First-principles data

Within PBEsol on rescaled r²SCAN geometries, I at a vacancy trap on the Hf sublattice of cubic hafnium(III) nitride (HfN) [No. 225] (I coordinated by 6 N and 12 Hf) (remark: not checked against measurements; the lowest interstitial has a host atom off its site, which may take a high barrier to reach; the small cell strains the interstitial, raising its energy) is found to have a binding energy of interstitial iodine to the vacancy excluding ZPE (positive for attraction) of 7.11 eV and a zero-point-corrected vacancy binding energy E_bind of interstitial I (ZPE from r2SCAN, positive when binding is favorable) of 7.13 eV.
Within harmonic transition-state theory on RPBE//rev-vdW-DF2, the reaction Ru(C6H6)(chd)* → Ru(chd)* + C6H6* on Al-terminated RuAl(100) precovered with 6.2 CH3 per nm² (1.61 nm² cell, chd: 1,3-cyclohexadiene) (remark: may be too fast, as any rise to the separated fragments isn't counted; the reactant is unbound in this method, so this means little) is found to have a 200 °C forward rate constant, log10(k/s⁻¹) of -17.6, a 300 °C forward rate constant, log10(k/s⁻¹) of -12.4 and a 400 °C forward rate constant, log10(k/s⁻¹) of -8.8.
An O atom (bonded to 2 In and 2 Ga; 2.65 Å from the defect) at an O vacancy (charge 0; the missing O was bonded to 3 In and 1 Ga; nearest metals Ga at 1.5 Å, In at 2.0 Å, In at 2.4 Å, In at 2.5 Å and Ga at 3.5 Å) in amorphous In-Ga-O with In:Ga = 1:1 was studied in DFT-r2SCAN (remark: such values missed their lab check; a learned potential made the glass), where its ¹⁷O C_Q equals 4.35 MHz and its EFG asymmetry parameter η equals 0.42.
A Pd-for-Al substitution (Pd_Al) in aluminium nitride (AlN) (charge 0, spin 3/2, about C3v symmetry, nucleus: Al with 4 N at 1.89 to 1.91 Å, 4.98 Å from the atom with the most spin) was studied in PBEsol on HSE06 geometries (remark: the isotropic part lacks core polarization), where its ²⁷Al Fermi contact coupling A_iso equals 2.30 MHz and its b(²⁷Al) = (A_∥ − A_iso)/2 equals 0.41 MHz.
Within TASK on r²SCAN geometries, InGaZnO4 (R3m) with W on 4% of the Ga sites (4.9×10²⁰ cm⁻³) (crystal with Ga and Zn in separate layers, periodic array of neutral dopants, at the undoped r2SCAN lattice, site symmetry 3m, no spin-orbit coupling) (remark: not checked against measurements; another form is close in energy, and other methods may prefer it) is found to have a first moment of the majority-spin W d-derived conduction-band level, measured from the VBM of 3.92 eV, an onset of the majority-spin W d-derived states in the conduction band above the VBM of 3.85 eV, a majority-spin W d CB resonance, upper edge above E_v of 4.04 eV, an occupancy of the W d level in the conduction band, majority spin of 0.0 % and a percentage of the majority-spin W d level in the conduction band residing on W of 54 %.
Within DFT-r2SCAN, an In atom (with a share of the trapped electrons; neighbours O at 2.05, 2.22, 2.23, 2.39 and 2.42 Å; nearest metal In at 2.95 Å; 4.48 Å from the defect) at interstitial H (charge -1; as a hydroxyl; nearest metals Ga at 2.3 Å, In at 2.7 Å, In at 2.8 Å, In at 2.9 Å and In at 3.1 Å) in amorphous In-Ga-O with In:Ga = 3:1 (remark: such values missed their lab check, which had only other elements; a learned potential made the glass; metals trap two of the electrons, and in HSE06 such forms are almost never as stable as charge +1; includes a lasting rearrangement of the glass; the sign means little, as η is near 1) is found to have a ¹¹⁵In quadrupolar coupling constant C_Q of 290 MHz and an EFG asymmetry parameter η of 0.92.
Within RPBE on rescaled r²SCAN geometries, a suspended (010)-oriented film, 0.93 nm in thickness, of orthorhombic rhodium monosilicide (RhSi) [No. 62] (6-monolayer film, J ∥ [100], 300 K) (remark: not checked against measurements) is found to have a ballistic conductance per unit width for a Fermi level shift of -0.2 eV of 2.67 G₀/nm, a ballistic conductance per unit width for a Fermi level shift of -0.1 eV of 2.70 G₀/nm, a ballistic conductance per unit width for a Fermi level shift of +0.1 eV of 3.23 G₀/nm and a ballistic conductance per unit width for a Fermi level shift of +0.2 eV of 3.63 G₀/nm.
A Cl atom (in Cl4MoO; bonded to Mo) of reacted MoOCl4 (split into Cl4Mo (on N and Ta) and O (on Ta)) on bare, distorted (100) surface of cubic TaN (adsorbed at a surface density of 0.65 × 10¹⁴ per cm²) was studied in r²SCAN on r²SCAN+rVV10 geometries (remark: the thin slab distorts; the surface is metastable, as it has a lower form; other products may be lower), where its Cl Bader charge (ground state) equals -0.59 e, its Cl Bader charge (core-hole state, incl. hole charge) equals 0.03 e and its increase in the adsorbate's Bader electron population with the core hole (an overestimate of the charge transfer) equals 0.76.
The ligand transfer F* + B(OCH3)3 → OCH3* + BF(OCH3)2, which hands OCH3 to a top La atom (originally bonded to 9 F) on (0001) facet of LaF₃ (surface area of 1.33 nm² per cell) was studied in r²SCAN+rVV10 (remark: not checked against measurements), where its pre-reaction adsorption energy, negative for a bound state equals -1.22 eV and its final-state energy before desorption, relative to the separated reactants equals -0.76 eV.
Interstitial Ta in hexagonal La2O3 [P-3m1] was studied in DFT-HSE06 (remark: a lower state may be missing; spin-orbit coupling matters here, and is left out; less sure for a partly filled d or f shell; r2SCAN misplaces the host's 4f levels; the host's gap may be too narrow; this method missed its lab check), where its (+1/0) CTL above the VBM equals 4.28 eV and its (+1/0) CTL below the CBM equals 0.95 eV.
An O atom (bonded to 2 Ga and 1 Zn; to 1 In, 2 Ga and 1 Zn without the defect; 3.20 Å from the defect) at an O vacancy with one H 2.4 Å away (charge -1; as H on metal; the missing O was bonded to 2 In, 1 Ga and 1 Zn; the metals nearest to the vacant site are In at 1.7 Å, Ga at 1.9 Å, Zn at 2.3 Å, In at 2.6 Å and Zn at 3.4 Å) in amorphous 1:3:6 indium-gallium-zinc oxide was studied in LAK on r²SCAN geometries (remark: such values missed their lab check; a learned potential made the glass; it may ionize in a larger cell; metals trap two of the electrons, and in HSE06 such forms are almost never as stable as charge +1), where its ¹⁷O C_Q equals 4.07 MHz.
Within DFT-PBEsol, the band of the O-H stretch of OH bonded to three Mo (one mode per cell) at the reacting site after the step H2O → OH* + H* (H2O dissociates at a bond to H) on O/Mo(110) (2×1), 0.5 ML in threefold hollow sites (in-plane cell area of 1.1 nm²) (remark: not checked against measurements; the product may have lower forms) is found to have an out-of-plane IR intensity per cell of 39 km/mol.